At the LAK on r²SCAN geometries level, an O atom (bonded to 2 Ga and 1 Zn; 3.94 Å from the defect) at an O vacancy (charge 0; the missing O was bonded to 3 In and 1 Zn; nearest metals In at 1.5 Å, In at 2.0 Å, In at 2.4 Å, Zn at 2.5 Å and Zn at 3.1 Å) in InGaZnO4 (amorphous) (remark: such values missed their lab check; a learned potential made the glass) shows a ¹⁷O QCC (C_Q) of 3.44 MHz.